Within r2SCAN+D4, the (010) surface of KLiO (Cmce) (9.5 Å film) is found to have an EA of 1.85 eV.
molybdenum diphosphide (MoP2) (Cmc2_1, No. 36) was studied in SG4, where its N(E) within ~0.4 eV of EF equals 0.182 states/eV per atom.
A neutral vacant Mn site (Va_Mn) in a sheet of Ca2MnI6 (36-atom cell) was studied in r2SCAN, where its out-of-plane distance between the outermost atoms equals 3.637 Å, its average outward relaxation of the first-neighbor shell around the defect equals 0.194 Å and its displacement d_max of the most displaced host atom equals 0.196 Å.
Within r2SCAN+D3(BJ)-ATM, the (010) SrLaCuTe3 surface (P2_1/m, No. 11) (4.4 Å film) is found to have a valence band maximum below the vacuum level of 5.08 eV.